Computed values

Within harmonic transition-state theory on rev-vdW-DF2, the surface step Al(CH3)3I* + TiI3* → Al(CH3)2I* + Ti(CH3)I3* on the aluminum-terminated (110) face of Al3Ti (remark: this method missed its lab check on barriers; only an estimate, as no saddle converged) is found to have a base-10 logarithm of the per-site forward rate constant in s⁻¹ at 200 °C and unit coverages of 7.3, a base-10 logarithm of the per-site forward rate constant in s⁻¹ at 300 °C and unit coverages of 8.2 and a base-10 logarithm of the per-site forward rate constant in s⁻¹ at 400 °C and unit coverages of 8.8.
Within harmonic transition-state theory on r2SCAN+rVV10//rev-vdW-DF2, the Langmuir–Hinshelwood step H* + Sc(CH$_{3}$CH(CH$_{2}$)CH$_{3}$)I2* → CH$_{3}$CH(CH$_{3}$)CH$_{3}$* + ScI$_{2}$* on Al$_{3}$Sc(111) (Al/Sc-terminated) (remark: the same calculation in rev-vdW-DF2 missed its lab check on barriers; the saddle is only one stage's, and another may be higher; DFT didn't follow the whole path) is found to have a base-10 logarithm of the per-site forward rate constant in s⁻¹ at 200 °C and unit coverages of 4.3, a base-10 logarithm of the per-site forward rate constant in s⁻¹ at 300 °C and unit coverages of 5.9, a base-10 logarithm of the per-site forward rate constant in s⁻¹ at 400 °C and unit coverages of 7.0 and a log10 of the reverse rate constant in s⁻¹ at 300 °C, per site at unit coverages of 7.3.
the reaction Mo(NH)I2* → Mo(NH)I* + I* on Mo/N-terminated β-Mo2N(001) was studied in harmonic transition-state theory on RPBE//rev-vdW-DF2 (remark: the program warned about an electronic state), where its log10 k$_{fwd}$ (s⁻¹) at 200 °C equals 11.6, its log10 k$_{fwd}$ (s⁻¹) at 300 °C equals 11.8, its log10 k$_{fwd}$ (s⁻¹) at 400 °C equals 11.8 and its log10 of the reverse rate constant in s⁻¹ at 300 °C, per site at unit coverages equals 7.0.
the decomposition of surface-bound SiHCl$_{2}$ to surface-bound SiHCl and chlorine adatom on Ru(0001) was studied in harmonic transition-state theory on RPBE//rev-vdW-DF2 (remark: the barrier may be far too high, as the path may not begin at the reactant's lowest pose), where its log10 k$_{fwd}$ (s⁻¹) at 200 °C equals 4.1, its log10 k$_{fwd}$ (s⁻¹) at 300 °C equals 5.5, its log10 k$_{fwd}$ (s⁻¹) at 400 °C equals 6.5 and its log10 of the reverse rate constant in s⁻¹ at 300 °C, per site at unit coverages equals 1.0.
scission of surface-bound Mo(C$_{6}$H$_{6}$)(CO)$_{3}$ into surface-bound Mo(C$_{6}$H$_{6}$)(CO)$_{2}$ and CO on Mo(110) was studied in harmonic transition-state theory on r2SCAN+rVV10//rev-vdW-DF2 (remark: the same calculation in rev-vdW-DF2 missed its lab check on barriers; it probably has a faster way to split), where its log10 k$_{fwd}$ (s⁻¹) at 200 °C equals 8.3, its log10 k$_{fwd}$ (s⁻¹) at 300 °C equals 9.2, its log10 k$_{fwd}$ (s⁻¹) at 400 °C equals 9.8, its log10 of the reverse rate constant in s⁻¹ at 300 °C, per site at unit coverages equals 4.8 and its log10 γ at 300 °C, γ = reaction probability per gas-surface collision equals 0.0.
the reaction Ti(C2H4)Br3* → TiBr3* + C2H4* on Al-terminated γ-TiAl(110) was studied in harmonic transition-state theory on rev-vdW-DF2 (remark: this method missed its lab check on barriers), where its log10 k$_{fwd}$ (s⁻¹) at 200 °C equals 7.5, its log10 k$_{fwd}$ (s⁻¹) at 300 °C equals 8.5, its log10 k$_{fwd}$ (s⁻¹) at 400 °C equals 9.2 and its log10 of the reverse rate constant in s⁻¹ at 300 °C, per site at unit coverages equals 11.8.
Within harmonic transition-state theory on r2SCAN+rVV10//rev-vdW-DF2, the reaction CNH2* → NH2* + C* on Si-terminated TaSi2(10-12) (remark: the same calculation in rev-vdW-DF2 missed its lab check on barriers; the surface itself rearranges) is found to have a log10 k$_{fwd}$ (s⁻¹) at 200 °C of 1.0, a log10 k$_{fwd}$ (s⁻¹) at 300 °C of 3.1, a log10 k$_{fwd}$ (s⁻¹) at 400 °C of 4.7 and a log10 of the reverse rate constant in s⁻¹ at 300 °C, per site at unit coverages of -2.4.
Within harmonic transition-state theory on rev-vdW-DF2, the dissociation of adsorbed CH$_{3}$N(CH$_{2}$)CHCHNCH$_{3}$ into adsorbed CH$_{3}$N(CH)CHCHNCH$_{3}$ and H on the Co/Si-terminated CoSi(100) surface (remark: this method missed its lab check on barriers) is found to have a log10 k$_{fwd}$ (s⁻¹) at 200 °C of 8.6, a log10 k$_{fwd}$ (s⁻¹) at 300 °C of 9.5, a log10 k$_{fwd}$ (s⁻¹) at 400 °C of 10.2 and a log10 of the reverse rate constant in s⁻¹ at 300 °C, per site at unit coverages of 9.5.
the reaction Si2H6* + Br* → SiH3SiH2* + HBr* on Si-terminated C49-TiSi2(021) (axes a < c < b) was studied in harmonic transition-state theory on rev-vdW-DF2 (remark: this method missed its lab check on barriers; probably too high; only an estimate, as no saddle converged), where its base-10 logarithm of the per-site forward rate constant in s⁻¹ at 200 °C and unit coverages equals 7.1, its base-10 logarithm of the per-site forward rate constant in s⁻¹ at 300 °C and unit coverages equals 8.1, its base-10 logarithm of the per-site forward rate constant in s⁻¹ at 400 °C and unit coverages equals 8.8 and its log10 of the reverse rate constant in s⁻¹ at 300 °C, per site at unit coverages equals 13.1.
the dissociation of SiHF* into SiH* and F* on Si-terminated hexagonal MoSi$_{2}$(10$\bar{1}$1) was studied in harmonic transition-state theory on r2SCAN+rVV10//rev-vdW-DF2 (remark: the same calculation in rev-vdW-DF2 missed its lab check on barriers), where its log10 k$_{fwd}$ (s⁻¹) at 200 °C equals 8.3, its log10 k$_{fwd}$ (s⁻¹) at 300 °C equals 9.0, its log10 k$_{fwd}$ (s⁻¹) at 400 °C equals 9.5 and its log10 of the reverse rate constant in s⁻¹ at 300 °C, per site at unit coverages equals 7.2.
*Ta(NH$_{3}$)Cl → *Ta(HCl)(NH$_{2}$) on ε-TaN(10$\bar{1}$1) (N-terminated) was studied in harmonic transition-state theory on rev-vdW-DF2 (remark: this method missed its lab check on barriers; only an estimate, as no saddle converged), where its log10 k$_{fwd}$ (s⁻¹) at 200 °C equals -3.0, its log10 k$_{fwd}$ (s⁻¹) at 300 °C equals -0.2, its log10 k$_{fwd}$ (s⁻¹) at 400 °C equals 1.7 and its log10(k$_{rev}$/s⁻¹) at 300 °C equals 12.3.
the reaction Co(PF2)(PF3)* → Co(PF3)* + PF2* on Al/Co-terminated CoAl(110) was studied in harmonic transition-state theory on r2SCAN+rVV10//rev-vdW-DF2 (remark: the same calculation in rev-vdW-DF2 missed its lab check on barriers; the energy of spin polarization is rev-vdW-DF2's; may be too high, as its change with spin is borrowed; an earlier saddle may be higher; the slab's lower magnetic state isn't used), where its log10 k$_{fwd}$ (s⁻¹) at 200 °C equals 4.6, its log10 k$_{fwd}$ (s⁻¹) at 300 °C equals 6.0, its log10 k$_{fwd}$ (s⁻¹) at 400 °C equals 7.0 and its log10 of the reverse rate constant in s⁻¹ at 300 °C, per site at unit coverages equals 5.2.
B2* → 2 B* on the Al-terminated (110) surface of Al$_{3}$Ta was studied in harmonic transition-state theory on RPBE//rev-vdW-DF2, where its log10 k$_{fwd}$ (s⁻¹) at 200 °C equals -9.8, its log10 k$_{fwd}$ (s⁻¹) at 300 °C equals -5.8, its log10 k$_{fwd}$ (s⁻¹) at 400 °C equals -3.0 and its log10 of the reverse rate constant in s⁻¹ at 300 °C, per site at unit coverages equals 8.6.
Within harmonic transition-state theory on r2SCAN+rVV10//rev-vdW-DF2, the reaction Ni(cyclo[CCHCHCHCH])* → Ni* + cyclo[CCHCHCHCH]* on Ni/Si-terminated NiSi(111) (remark: the same calculation in rev-vdW-DF2 missed its lab check on barriers; the saddle is mainly another motion than the bond's breaking) is found to have a log10 k$_{fwd}$ (s⁻¹) at 200 °C of 1.6, a log10 k$_{fwd}$ (s⁻¹) at 300 °C of 3.6, a log10 k$_{fwd}$ (s⁻¹) at 400 °C of 5.0 and a log10 of the reverse rate constant in s⁻¹ at 300 °C, per site at unit coverages of 5.4.
Within harmonic transition-state theory on optB88-vdW//rev-vdW-DF2, the reaction Rh(cod)(Cp)* → Rh(cod)* + (Cp)* on Rh(111) (cod: 1,5-cyclooctadiene) (remark: the same calculation in rev-vdW-DF2 missed its lab check on barriers; the path may rise further; only an estimate, as no saddle converged) is found to have a log10 k$_{fwd}$ (s⁻¹) at 200 °C of 8.6, a log10 k$_{fwd}$ (s⁻¹) at 300 °C of 9.3, a log10 k$_{fwd}$ (s⁻¹) at 400 °C of 9.8, a log10 of the reverse rate constant in s⁻¹ at 300 °C, per site at unit coverages of -9.2 and a log10 γ at 300 °C, γ = reaction probability per gas-surface collision of 0.0.
Within harmonic transition-state theory on rev-vdW-DF2, the step in which adsorbed CH$_{2}$CCCH$_{2}$CHC and adsorbed O react to give adsorbed CH$_{2}$CCCHCHC and adsorbed OH on Ir(211) (remark: this method missed its lab check on barriers) is found to have a base-10 logarithm of the per-site forward rate constant in s⁻¹ at 200 °C and unit coverages of 1.3, a base-10 logarithm of the per-site forward rate constant in s⁻¹ at 300 °C and unit coverages of 3.3, a base-10 logarithm of the per-site forward rate constant in s⁻¹ at 400 °C and unit coverages of 4.7 and a log10 of the reverse rate constant in s⁻¹ at 300 °C, per site at unit coverages of 2.5.
scission of surface-bound CH$_{2}$C(O)NC into surface-bound CH$_{2}$CO and CN on Ni(111) was studied in harmonic transition-state theory on RPBE//rev-vdW-DF2, where its log10 k$_{fwd}$ (s⁻¹) at 200 °C equals 9.7, its log10 k$_{fwd}$ (s⁻¹) at 300 °C equals 10.5, its log10 k$_{fwd}$ (s⁻¹) at 400 °C equals 11.0 and its log10 of the reverse rate constant in s⁻¹ at 300 °C, per site at unit coverages equals 8.7.
Within harmonic transition-state theory on r2SCAN+rVV10//rev-vdW-DF2, surface decomposition of Al(CH$_{3}$)ClF* to Al(CH$_{3}$)Cl* + F* on the Al termination of RuAl(100) (remark: the same calculation in rev-vdW-DF2 missed its lab check on barriers) is found to have a log10 k$_{fwd}$ (s⁻¹) at 200 °C of 0.6, a log10 k$_{fwd}$ (s⁻¹) at 300 °C of 2.9, a log10 k$_{fwd}$ (s⁻¹) at 400 °C of 4.4, a log10 of the reverse rate constant in s⁻¹ at 300 °C, per site at unit coverages of 10.2 and a log10 γ at 300 °C, γ = reaction probability per gas-surface collision of 0.0.
Within harmonic transition-state theory on RPBE//rev-vdW-DF2, CCN(ads) → CN(ads) + C(ads) on Si-terminated NiSi$_{2}$(111) is found to have a log10 k$_{fwd}$ (s⁻¹) at 200 °C of -4.8, a log10 k$_{fwd}$ (s⁻¹) at 300 °C of -1.5, a log10 k$_{fwd}$ (s⁻¹) at 400 °C of 0.9 and a log10 of the reverse rate constant in s⁻¹ at 300 °C, per site at unit coverages of 4.3.
ScI$_{3}$* dissociation into ScI$_{2}$* + I* on ScSi(010) (Sc/Si termination, c < a < b setting) was studied in harmonic transition-state theory on r2SCAN+rVV10//rev-vdW-DF2 (remark: the same calculation in rev-vdW-DF2 missed its lab check on barriers), where its log10 k$_{fwd}$ (s⁻¹) at 200 °C equals 5.8, its log10 k$_{fwd}$ (s⁻¹) at 300 °C equals 6.9, its log10 k$_{fwd}$ (s⁻¹) at 400 °C equals 7.8 and its log10 γ at 300 °C, γ = reaction probability per gas-surface collision equals 0.0.
Within harmonic transition-state theory on RPBE//rev-vdW-DF2, the reaction CH$_{3}$OH* → CH$_{2}$OH* + H* on Ru/Si-terminated CsCl-type RuSi(110) is found to have a log10 k$_{fwd}$ (s⁻¹) at 200 °C of 1.5, a log10 k$_{fwd}$ (s⁻¹) at 300 °C of 3.5, a log10 k$_{fwd}$ (s⁻¹) at 400 °C of 4.9, a log10 of the reverse rate constant in s⁻¹ at 300 °C, per site at unit coverages of 9.7 and a log10 γ at 300 °C, γ = reaction probability per gas-surface collision of -12.9.
Within harmonic transition-state theory on r2SCAN+rVV10//rev-vdW-DF2, the reaction Al(Me-amd)Cl2* → Al(Me-amd)Cl* + Cl* on Al-terminated θ-CuAl2(001) (Me-amd: N,N'-dimethylacetamidinate) (remark: the same calculation in rev-vdW-DF2 missed its lab check on barriers) is found to have a log10 k$_{fwd}$ (s⁻¹) at 200 °C of 9.7, a log10 k$_{fwd}$ (s⁻¹) at 300 °C of 10.3, a log10 k$_{fwd}$ (s⁻¹) at 400 °C of 10.7, a log10 of the reverse rate constant in s⁻¹ at 300 °C, per site at unit coverages of 10.8 and a log10 γ at 300 °C, γ = reaction probability per gas-surface collision of 0.0.
Within harmonic transition-state theory on r2SCAN+rVV10//rev-vdW-DF2, the reaction Hf(NH)Br2* → Hf(NH)Br* + Br* on Hf/N-terminated HfN(100) (remark: the same calculation in rev-vdW-DF2 missed its lab check on barriers; the program warned about an electronic state) is found to have a log10 k$_{fwd}$ (s⁻¹) at 200 °C of 8.7, a log10 k$_{fwd}$ (s⁻¹) at 300 °C of 9.4, a log10 k$_{fwd}$ (s⁻¹) at 400 °C of 9.8 and a log10 of the reverse rate constant in s⁻¹ at 300 °C, per site at unit coverages of 7.6.
Within harmonic transition-state theory on optB88-vdW//rev-vdW-DF2, CH$_{2}$NCH(ads) → CH$_{2}$NC(ads) + H(ads) on Ni-terminated δ-Ni$_{2}$Si(100) (axes b < a < c) (remark: the same calculation in rev-vdW-DF2 missed its lab check on barriers) is found to have a log10 k$_{fwd}$ (s⁻¹) at 200 °C of 2.7, a log10 k$_{fwd}$ (s⁻¹) at 300 °C of 4.4, a log10 k$_{fwd}$ (s⁻¹) at 400 °C of 5.6 and a log10 of the reverse rate constant in s⁻¹ at 300 °C, per site at unit coverages of 4.9.
Within harmonic transition-state theory on r2SCAN+rVV10//rev-vdW-DF2, the reaction ZrI4* + H* → ZrI3* + HI* on Si-terminated ZrSi2(021) (axes c < a < b) (remark: the same calculation in rev-vdW-DF2 missed its lab check on barriers; the saddle is mainly another motion than the bond's breaking) is found to have a base-10 logarithm of the per-site forward rate constant in s⁻¹ at 200 °C and unit coverages of -7.4, a base-10 logarithm of the per-site forward rate constant in s⁻¹ at 300 °C and unit coverages of -3.7, a base-10 logarithm of the per-site forward rate constant in s⁻¹ at 400 °C and unit coverages of -1.1 and a log10 of the reverse rate constant in s⁻¹ at 300 °C, per site at unit coverages of 6.9.
Within harmonic transition-state theory on r2SCAN+rVV10//rev-vdW-DF2, the reaction Ni(tmeda)(CH3)Cl* → Ni(tmeda)Cl* + CH3* on Al/Ni-terminated NiAl(110) (tmeda: tetramethylethylenediamine) (remark: the same calculation in rev-vdW-DF2 missed its lab check on barriers; a bond is so stretched that an adsorbate may be little more than its pieces; the saddle has no imaginary mode on a rigid slab) is found to have a log10 k$_{fwd}$ (s⁻¹) at 200 °C of 11.9, a log10 k$_{fwd}$ (s⁻¹) at 300 °C of 12.1 and a log10 k$_{fwd}$ (s⁻¹) at 400 °C of 12.3.
the reaction RhF6* + Si* → RhF5* + SiF* on Si-terminated MnP-type RhSi(011) (axes b < a < c) was studied in harmonic transition-state theory on RPBE//rev-vdW-DF2 (remark: the path may rise further; a lower minimum lies just before the saddle; only an estimate, as no saddle converged), where its base-10 logarithm of the per-site forward rate constant in s⁻¹ at 200 °C and unit coverages equals 11.6, its base-10 logarithm of the per-site forward rate constant in s⁻¹ at 300 °C and unit coverages equals 11.8 and its base-10 logarithm of the per-site forward rate constant in s⁻¹ at 400 °C and unit coverages equals 11.9.
Within harmonic transition-state theory on r2SCAN+rVV10//rev-vdW-DF2, cleavage of SiClCH2CHCH2* into CH2CHCH2* and SiCl* on IrSi(011) terminated by Si (axis convention b < a < c) (remark: the same calculation in rev-vdW-DF2 missed its lab check on barriers; no saddle was found on the path) is found to have a log10 k$_{fwd}$ (s⁻¹) at 200 °C of 2.2, a log10 k$_{fwd}$ (s⁻¹) at 300 °C of 4.6, a log10 k$_{fwd}$ (s⁻¹) at 400 °C of 6.3 and a log10 of the reverse rate constant in s⁻¹ at 300 °C, per site at unit coverages of 6.5.
Within harmonic transition-state theory on optB88-vdW//rev-vdW-DF2, the reaction CH3CH2CH2C* → CH3CH2CHC* + H* on Si-terminated NbSi2(10-12) (remark: the same calculation in rev-vdW-DF2 missed its lab check on barriers) is found to have a log10 k$_{fwd}$ (s⁻¹) at 200 °C of 5.0, a log10 k$_{fwd}$ (s⁻¹) at 300 °C of 6.3, a log10 k$_{fwd}$ (s⁻¹) at 400 °C of 7.3 and a log10 of the reverse rate constant in s⁻¹ at 300 °C, per site at unit coverages of 5.6.
Within harmonic transition-state theory on rev-vdW-DF2, the reaction cyclo[C(CH2CH3)CH2CH2CH2CH2]* → cyclo[C(CH2CH3)CH2CH2CH2CH]* + H* on Si-terminated CoSi2(111) (remark: this method missed its lab check on barriers) is found to have a log10 k$_{fwd}$ (s⁻¹) at 200 °C of 4.0, a log10 k$_{fwd}$ (s⁻¹) at 300 °C of 5.7, a log10 k$_{fwd}$ (s⁻¹) at 400 °C of 6.9 and a log10 of the reverse rate constant in s⁻¹ at 300 °C, per site at unit coverages of 5.8.
Within harmonic transition-state theory on RPBE//rev-vdW-DF2, the reaction TiCp(NH)* → Ti(Cp)* + NH* on N/Ti-terminated TiN(100) (remark: the saddle has no imaginary mode on a rigid slab) is found to have a log10 k$_{fwd}$ (s⁻¹) at 200 °C of -10.4, a log10 k$_{fwd}$ (s⁻¹) at 300 °C of -6.3, a log10 k$_{fwd}$ (s⁻¹) at 400 °C of -3.4 and a log10 of the reverse rate constant in s⁻¹ at 300 °C, per site at unit coverages of 8.9.